Calculated properties

| Compound | Symmetry | Case | Functional | Remark | Result |
|---|---|---|---|---|---|
| CsBe₄As₃ | P4/mmm, tetragonal | +3% uniaxial strain along [001], other dimensions held | GLLB-SC | - | me* 0.39 m₀ |
| In₇PAs₄Sb₂ | R3m, rhombohedral | +4.5% biaxial strain in the (10-10) plane, other dimensions held | r²SCAN | - | calculated band gap 0.00 eV |
| Mn₃Sn | Fm3̄m, cubic | - | DFT-LDA | not the ground state; doubtful: it includes the strain energy of another functional's geometry | heat of formation 0.52 eV per atom |
| C22H12Se4 | P-1 | - | SG4 | - | harmonic mean of the directional hole effective masses 2.340 m₀ |
| Mn₂V₃AlS₈ | R3̄m, rhombohedral | on the lattice of Mn2Cr3AlS8 | GGA-PBEsol | - | mean density of states in a window of roughly ±0.4 eV centred on EF 0.573 states/eV per atom; spin polarization ratio near the Fermi energy -75.05 %; maximum site-projected spin moment 3.724 μ_B |
| HfMo₃N₄ | C2/m, monoclinic | - | r²SCAN | - | volume 10.5 A^3/atom |
| InAl₅N₆ | P3m1, trigonal | -3% biaxial strain in the (0001) plane | GGA-PBEsol | - | volume 10.8 A^3/atom |
| WSe₃ | P4̄2₁m, tetragonal | - | DFT-LDA | - | mean density of states in a window of roughly ±0.4 eV centred on EF 0.631 states/eV per atom |
| FeSn₄ | P4/mcc, tetragonal | - | N12 | - | volume 21.9 A^3/atom |
| NaMnPO₅ | P1̄, triclinic | - | r²SCAN | - | maximum site-projected spin moment 2.597 μ_B |
| reidite (ZrSiO₄) | - | -0.75% biaxial strain in the (110) plane | HSE | - | calculated lowest direct band-gap energy E_dir 6.147 eV; harmonic mean of the directional hole effective masses 1.507 m₀; E(ε) − E(0) 1.708 meV/atom; average in-plane stress (tensile positive) -3.365 GPa |
| NbCoSe₂ | P4̄m2, tetragonal | +2.4% biaxial strain in the (001) plane | DFT-LDA | - | magnetic moment 0.05 μ_B/atom |
| CsAgCdSe₂ | I4̄m2, tetragonal | - | evGW0@r2SCAN | - | onset energy of strong light absorption (abs. coeff. 10/μm) 3.164 eV; reflectivity R(λ = 589 nm) 19.98 %; index of refraction at 589 nm 2.614; 589 nm extinction coefficient 0.076; index of refraction at 193 nm 2.396; 193 nm extinction coefficient 1.301 |
| ScTiPbN | P-3m1 | - | HSE | - | K0 124 GPa |
| Sc₂In₂Al₃N₇ | Cm, monoclinic | -2.4% uniaxial strain along [010], other dimensions held | GGA-PBEsol | - | me* 0.85 m₀ |
| FePt₃Ni₂ | Cmmm, orthorhombic | - | DFT-LDA | - | calculated band gap 0.00 eV |
| ScZnGaO₄ | R3m, rhombohedral | +2.4% biaxial strain in the (0001) plane, other dimensions held | PET-OMAD-S+D3(BJ) (machine-learned potential) | - | E(ε) − E(0) 15.68 meV/atom; average in-plane stress (tensile positive) 8.904 GPa |
| Fe₂OsB₃ | R32, rhombohedral | - | PBEsol+SOC | - | calculated band gap 0.00 eV |
| Hf₂MoMn₃ | R3̄m, rhombohedral | - | GGA-PBEsol | - | magnetic moment 0.41 μ_B/atom |
| ordered In₀.₄Al₀.₆As₀.₆Sb₀.₄ | Imm2, orthorhombic | +1% biaxial strain in the (001) plane | PBE0 | - | calculated lowest direct band-gap energy E_dir 1.668 eV |
| Ca₂Ir₄ZnSi₃ | P4̄m2, tetragonal | - | HSE | - | volume 16.8 A^3/atom |
| HfZn₃Ga₃ | R3̄m, rhombohedral | -1.5% biaxial strain in the (0001) plane | r²SCAN | - | lattice strain perpendicular to the (0001) planes 0.691 % |
| Mo₃Se₂S₂Te₂ | Cm, monoclinic | at 4.5 GPa | r2SCAN+SOC | doubtful | me* 0.58 m₀ |
| Cs4MgCdSn2 | C2/m | - | r²SCAN | - | calculated band gap 0.46 eV |